Computed values

## Ba2LaTaO6 in C2/m, La(Ba)^{×} defect, supercell size: 30 atoms
PBEsol results
mean outward shift of the defect site's first shell of neighbours: -0.281 Å
largest shift of a host atom: 0.296 Å

## Mg2SeTe in Pmn2_1, V(Mg)^{×} defect (next to 1 Se and 3 Te), supercell size: 32 atoms
r2SCAN results
mean outward shift of the defect site's first shell of neighbours: -0.308 Å
largest shift of a host atom: 0.766 Å

## LuScTa2O8 in P2, neutral Sc-on-Ta antisite (site 2 of 2), 24-atom cell
PBEsol results
mean outward shift of the defect site's first shell of neighbours: 0.092 Å
largest shift of a host atom: 0.115 Å

## Bi3As5 in R3m, neutral Bi-on-As antisite (next to 3 Bi), 32-atom cell
PBE results
mean outward shift of the defect site's first shell of neighbours: 0.167 Å
largest shift of a host atom: 0.168 Å

## ZrTiN2 in P3m1, V(Zr)^{×} defect, supercell size: 36 atoms
r2SCAN results
mean outward shift of the defect site's first shell of neighbours: 0.081 Å
largest shift of a host atom: 0.081 Å

## Zr3Ti2C5 in C2/m, V(Zr)^{×} defect (site 1 of 2), supercell size: 30 atoms
PBE results
mean outward shift of the defect site's first shell of neighbours: 0.078 Å
largest shift of a host atom: 0.120 Å

## CoAgAl2 in P4/mmm, neutral Co vacancy, 32-atom cell
PBEsol results
mean outward shift of the defect site's first shell of neighbours: -0.066 Å
largest shift of a host atom: 0.092 Å

## magnesium oxide, V(O)^{×} defect, supercell size: 54 atoms
LDA results
mean outward shift of the defect site's first shell of neighbours: 0.010 Å
largest shift of a host atom: 0.010 Å

## Pb4SnSe4Te in Cm, V(Pb)^{×} defect (site 1 of 4), supercell size: 30 atoms
PBEsol results
mean outward shift of the defect site's first shell of neighbours: 0.047 Å
largest shift of a host atom: 0.203 Å

## Mg3NF3 in Pm-3m, neutral F vacancy, 28-atom cell
PBEsol results
mean outward shift of the defect site's first shell of neighbours: 0.010 Å
largest shift of a host atom: 0.027 Å

## Al2NP in P3m1, neutral P vacancy, under -2% of biaxial strain in the (0001) plane (on the ordered crystal's own axes), 36-atom cell
PBEsol results
mean outward shift of the defect site's first shell of neighbours: -0.215 Å
largest shift of a host atom: 0.332 Å

## pentatantalum trisilicide in Fmmm, V(Si)^{×} defect (10-fold site), supercell size: 32 atoms
PBE results
mean outward shift of the defect site's first shell of neighbours: -0.016 Å
largest shift of a host atom: 0.064 Å

## GaAlNP in P3m1, V(Al)^{×} defect, supercell size: 36 atoms
PBEsol results
mean outward shift of the defect site's first shell of neighbours: 0.445 Å
largest shift of a host atom: 0.448 Å

## TaHf5CN5 in P3m1, V(N)^{×} defect (site 1 of 5), supercell size: 36 atoms
r2SCAN results
mean outward shift of the defect site's first shell of neighbours: -0.070 Å
largest shift of a host atom: 0.141 Å

## ThRhGa in P31m, Ga(Rh)^{×} defect (next to 3 Ga and 6 Th), supercell size: 27 atoms
r2SCAN results
mean outward shift of the defect site's first shell of neighbours: 0.051 Å
largest shift of a host atom: 0.124 Å

## Y2Sc2InN5 in R-3m, V(N)^{×} defect (next to 6 Sc), supercell size: 30 atoms
r2SCAN results
mean outward shift of the defect site's first shell of neighbours: 0.119 Å
largest shift of a host atom: 0.122 Å

## PbCdSSe in R3m, S(Se)^{×} defect, supercell size: 28 atoms
rev-vdW-DF2 results
mean outward shift of the defect site's first shell of neighbours: -0.070 Å
largest shift of a host atom: 0.075 Å

## YScAlN3 in P3m1, neutral N vacancy (next to 3 Al and 3 Y), 24-atom cell
PBE results
mean outward shift of the defect site's first shell of neighbours: 0.066 Å
largest shift of a host atom: 0.109 Å

## tungstenite (tungsten disulfide) in P6_3/mmc, V(W)^{×} defect, supercell size: 24 atoms
r2SCAN+D3(BJ) results
mean outward shift of the defect site's first shell of neighbours: 0.019 Å
largest shift of a host atom: 0.095 Å

## TaNb5C6 in P-6, V(Nb)^{×} defect (site 2 of 4), supercell size: 36 atoms
PBEsol results
mean outward shift of the defect site's first shell of neighbours: 0.418 Å
largest shift of a host atom: 1.017 Å

## AlNbN2 in R-3m, V(Nb)^{×} defect, supercell size: 28 atoms
LDA results
mean outward shift of the defect site's first shell of neighbours: 0.034 Å
largest shift of a host atom: 0.081 Å

## Pd2InSb in P4/mmm, Pd(In)^{×} defect, supercell size: 32 atoms
PBEsol results
mean outward shift of the defect site's first shell of neighbours: 0.081 Å
largest shift of a host atom: 0.168 Å

## TaMo3S8 in Pmm2, V(Mo)^{×} defect (site 3 of 3), supercell size: 24 atoms
PBE+D3(BJ) results
mean outward shift of the defect site's first shell of neighbours: 0.044 Å
largest shift of a host atom: 0.095 Å

## rock-salt cerium arsenide, V(Ce)^{×} defect, supercell size: 32 atoms
PBEsol results
mean outward shift of the defect site's first shell of neighbours: 0.042 Å
largest shift of a host atom: 0.042 Å

## InGaSb2 in Cm, V(In)^{×} defect (10-fold site), supercell size: 32 atoms
PBEsol results
mean outward shift of the defect site's first shell of neighbours: -0.107 Å
largest shift of a host atom: 0.368 Å

## baddeleyite-type hafnium oxide, V(Hf)^{×} defect, supercell size: 24 atoms
PBEsol results
mean outward shift of the defect site's first shell of neighbours: 0.191 Å
largest shift of a host atom: 0.437 Å

## cesium lead bromide in I4/mcm, Br(Pb)^{×} defect, supercell size: 30 atoms
PBE results
mean outward shift of the defect site's first shell of neighbours: 0.005 Å
largest shift of a host atom: 0.838 Å

## In6NP5 in P2, V(P)^{×} defect (site 1 of 3), supercell size: 24 atoms
PBE results
mean outward shift of the defect site's first shell of neighbours: -0.124 Å
largest shift of a host atom: 0.267 Å

## GeSiO4 in Cmmm, Ge(Si)^{×} defect, supercell size: 24 atoms
PBEsol results
mean outward shift of the defect site's first shell of neighbours: 0.068 Å
largest shift of a host atom: 0.082 Å

## Rb3AuO2 in R-3c, V(Rb)^{×} defect, supercell size: 24 atoms
PBE results
mean outward shift of the defect site's first shell of neighbours: 0.292 Å
largest shift of a host atom: 0.685 Å

## In2PSb in P3m1, Sb(P)^{×} defect, supercell size: 36 atoms
r2SCAN results
mean outward shift of the defect site's first shell of neighbours: 0.194 Å
largest shift of a host atom: 0.239 Å

## ZnAl6SiN8 in Pm, Zn(N)^{×} defect (site 5 of 6), supercell size: 32 atoms
PBE results
mean outward shift of the defect site's first shell of neighbours: 0.330 Å
largest shift of a host atom: 0.405 Å